{"formula": "tetragonal BaCaPd4Si4", "sg": "P4/mmm, #123", "xc": "r2SCAN", "density [g/cm³]": 6.14, "energy above competing phases [meV/atom]": 55, "cohesive energy [eV/atom]": 4.66, "states at Fermi level [per eV per atom]": 0.53}
{"formula": "La2Lu3YMoSb2", "sg": "Pmm2", "xc": "r2SCAN", "volume [Å³ per atom]": 29.6}
{"formula": "CsNb4O10", "sg": "P-1", "xc": "r2SCAN", "volume [Å³ per atom]": 17.9}
{"formula": "wurtzite gallium mononitride", "sg": "P63mc, #186", "measured": "electronic permittivity 5.35", "xc": "r2SCAN", "electronic permittivity by r2SCAN": 5.43}
{"formula": "orthorhombic ZnTcO3F3", "sg": "Pmn21, #31", "xc": "r2SCAN", "volume [Å³ per atom]": 14.4}
{"formula": "orthorhombic Sc3Zr3Ni2", "sg": "Pmc21, #26", "xc": "r2SCAN", "energy of formation [eV per atom]": -0.21}
{"formula": "Zr3Pb2C2", "sg": "R-3m", "xc": "r2SCAN+rVV10", "density [g/cm³]": 9.21, "energy above competing phases [meV/atom]": 79, "cohesive energy [eV/atom]": 6.37, "states at Fermi level [per eV per atom]": 0.31}
{"formula": "Cu4As7TeO24", "sg": "C2", "xc": "r2SCAN", "remark": "the magnetic order is undecided", "net moment [μB per atom]": 0.08}
{"formula": "monoclinic CaBi4O9", "sg": "P2/c, #13", "xc": "r2SCAN", "net moment [μB per atom]": 0.00}
{"formula": "tetragonal ThOs2P2", "sg": "I4/mmm, #139", "xc": "r2SCAN+rVV10", "volume [Å³ per atom]": 17.2}
{"formula": "CsK(SH)(SeH)", "sg": "P21/m", "xc": "r2SCAN+rVV10", "density [g/cm³]": 2.85, "energy above competing phases [meV/atom]": 37, "cohesive energy [eV/atom]": 2.89}
{"formula": "triclinic LiCa2Cl5", "sg": "P-1, #2", "xc": "r2SCAN+rVV10", "energy of formation [eV per atom]": -2.60}
{"formula": "half-Heusler titanium cobalt antimonide", "sg": "F-43m, #216", "xc": "r2SCAN+rVV10", "energy of formation [eV per atom]": -0.67}
{"formula": "monoclinic Sr5CaCu12Si6Se24", "sg": "C2, #5", "xc": "r2SCANh", "volume [Å³ per atom]": 23.3}
{"formula": "orthorhombic W5Al2B4", "sg": "Immm, #71", "xc": "r2SCAN", "bulk modulus [GPa]": 284}
{"formula": "rhombohedral Sc3WRe5", "sg": "R-3m, #166", "xc": "r2SCAN", "density [g/cm³]": 13.30, "energy above competing phases [meV/atom]": 2, "cohesive energy [eV/atom]": 6.74, "states at Fermi level [per eV per atom]": 0.52}
{"formula": "orthorhombic ordered CdSe0.25S0.75", "sg": "Pmn21, #31", "case": "neutral vacant cadmium site, Cd-rich limit", "xc": "r2SCAN+rVV10", "defect formation energy [eV]": 4.11}
{"formula": "tetragonal CaCo7Si3", "sg": "I4/mmm, #139", "xc": "r2SCAN", "remark": "the magnetic order is undecided", "net moment [μB per atom]": 0.04}
{"formula": "NiAs-type baria", "sg": "P63/mmc, #194", "measured": "BaO (rock salt, Fm-3m): shear modulus 36.7 GPa (280 K, adiabatic, Hill average of single-crystal constants, ultrasonic pulse)", "xc": "PBEsol", "shear modulus [GPa]": 30, "Young's modulus [GPa]": 79}
{"formula": "monoclinic Cu2GeS3", "sg": "Cc", "xc": "an optimally tuned hybrid (PBE-based, with a spin-orbit correction)", "theoretical excess of the least direct gap over the band gap, by the optimally tuned hybrid [eV]": 0.00}
{"formula": "Tl2CuVSe4", "sg": "C2", "xc": "an optimally tuned hybrid (PBE-based, with a spin-orbit correction)", "theoretical excess of the least direct gap over the band gap, by the optimally tuned hybrid [eV]": 0.43}
{"formula": "LuHfTaO6", "sg": "P21/c", "xc": "HSE06", "energy of formation [eV per atom]": -3.42}
{"formula": "KNb2O5", "sg": "Pnma", "xc": "r2SCAN", "density [g/cm³]": 4.24, "energy above competing phases [meV/atom]": 50, "cohesive energy [eV/atom]": 6.22}
{"formula": "orthorhombic Ti2Ir2Au2Al", "sg": "Amm2, #38", "xc": "r2SCAN", "density [g/cm³]": 13.80, "energy above competing phases [meV/atom]": 63, "cohesive energy [eV/atom]": 5.63, "states at Fermi level [per eV per atom]": 0.41}
{"formula": "RhNbO4", "sg": "Pbcn", "case": "(111) surface", "xc": "r2SCAN", "adsorption energy of whole H2 in r2SCAN [eV]": -0.90}
{"formula": "orthorhombic Ca6ZrO8", "sg": "Cmc21, #36", "xc": "r2SCAN", "shear modulus [GPa]": 58, "Young's modulus [GPa]": 144}
{"formula": "Cs4Li3MgSbTe3", "sg": "C2/m", "case": "(001) surface", "xc": "r2SCAN+rVV10", "semilocal ionisation energy [eV]": 1.95, "semilocal electron affinity [eV]": 0.21}
{"formula": "hexagonal ordered Sc1.5In0.5N", "sg": "P63/mmc, #194", "xc": "r2SCAN", "density [g/cm³]": 5.08, "energy above competing phases [meV/atom]": 6, "cohesive energy [eV/atom]": 5.65, "states at Fermi level [per eV per atom]": 0.34}
{"formula": "cubic Zr3Zn", "sg": "Pm-3n, #223", "xc": "r2SCAN", "net moment [μB per atom]": 0.00}
{"formula": "TiSn4Ge3O12", "sg": "R-3", "xc": "r2SCAN", "shear modulus [GPa]": 25, "Young's modulus [GPa]": 61}
{"formula": "tetragonal Y2Bi4O8Te", "sg": "I4/mmm, #139", "xc": "r2SCAN+rVV10", "shear modulus [GPa]": 33, "Young's modulus [GPa]": 84}
{"formula": "monoclinic GaAlO3", "xc": "r2SCAN", "shear modulus [GPa]": 96, "Young's modulus [GPa]": 246}